Simulation summary

| formula | symmetry | system | method | remark | result |
|---|---|---|---|---|---|
| hydroxylated monoclinic ZrO$_2$(001) (bridging OH density 7.5 nm⁻²) | - | loss peak (mostly the O-H stretch of OH bonded to two Zr) in the infrared difference spectrum (after less before, reacting groups only, field normal to the surface, 20 cm-1 line width) of the step O-H* + MoO2Cl2 → O-MoO2Cl* + HCl, 1.1 nm² cell | r²SCAN+rVV10 | not checked against measurements; the product may have lower forms | loss of infrared intensity per cell, expressed as that of a single line of equal height 27 km/mol |
| hexagonal MoSi$_2$(10-11) surface (Si-terminated) containing one Pt-on-Mo point defect at a depth of 1.2 Å | - | - | r²SCAN+rVV10 on rescaled rev-vdW-DF2 geometries | the same calculation in rev-vdW-DF2 missed its lab check on pure metals | formation energy of substitutional Pt on the Mo site (referenced to the elemental solids) 0.05 eV; seg. energy (ref. like site at depth 4.6 Å, negative favors this site) -1.28 eV |
| cubic cobalt metal (Co) | Fm-3m, cubic | Cu-C pair (Cu on Co's site and interstitial C), 108-site supercell | PBEsol on rescaled r²SCAN geometries | not checked against measurements | binding energy E$_b$ in the most energetically favorable arrangement identified (positive values indicate attraction) 0.047 eV |
| Ti2N | P42/mnm | Br migration by the interstitial mechanism | r2SCAN | not checked against measurements; the small cell strains the saddle, raising its energy | migration barrier for 3D diffusion without ZPE correction 2.36 eV; 3D migration energy barrier E$_m$ with zero-point correction 2.35 eV |
| amorphous Si2N2O | - | reaction Si-N + CH3OH → Si-OCH3 + H-N of one molecule with one Si-N bond, at one 1.74 Å bond picked for a low product, with the attacked Si bonded to 1 O and 3 N, and the leaving N to 3 Si at angles of 115° and 121° to the bond | PBE0-D3(BJ) on r²SCAN+rVV10 geometries | a learned potential made the glass; the attacked bond doesn't fully break | computed Γ-point band gap of the cell at the transition state 5.17 eV; computed E$_g$ (supercell, Γ, product state) 5.37 eV |
| amorphous oxide with a metal composition of In:Ga:Zn = 3:2:1 | - | O atom (bonded to 3 In and 1 Ga; 2.46 Å from the defect) at an O vacancy with one H 2.8 Å away (charge -1; as H on metal; the missing O was bonded to 4 In; the metals nearest to the vacant site are In at 1.7 Å, In at 2.0 Å, In at 2.2 Å, In at 2.4 Å and Ga at 3.4 Å) | LAK on r²SCAN geometries | such values missed their lab check; a learned potential made the glass; it may ionize in a larger cell; metals trap two of the electrons, and in HSE06 such forms are almost never as stable as charge +1; the sign means little, as η is near 1 | electric quadrupole coupling constant C_Q of the O-17 nucleus 2.31 MHz |
| bare hexagonal La$_2$O$_3$(0001) surface | - | surface O atom (bonded to 4 La; 1.0 Å below the adsorbate-free surface's top heavy atom) beside reacted Si2H6 (split into SiH3 (on O) and SiH3 (on La)), coverage 0.83 per nm² | r²SCAN on r²SCAN+rVV10 geometries | other products may be lower; a little less sure, as it converged slowly | atoms-in-molecules (AIM) charge on O with the core vacancy present and its charge counted -0.85 e |
| β-Si$_3$N$_4$(0001) with 6.0 F and 6.0 NH per nm² | - | C atom (in C11H13Hf; bonded to H, 2 C and Hf; one of 10 alike) of reacted HfCp2Me2 (split into C11H13FHf (with F from the slab, with no bond to the surface) and CH3 (on Si)), coverage 0.67 per nm² | r²SCAN on r²SCAN+rVV10 geometries | other products may be lower | Bader effective charge of carbon in the ground state -0.08 e; atoms-in-molecules (AIM) charge on C with the core vacancy present and its charge counted -1.27 e; core-hole-induced increase in the adsorbate's Bader electron count (overestimates CT) 0.08; range of initial-state C 1s core-level shifts among like atoms (max − min) 0.28 eV |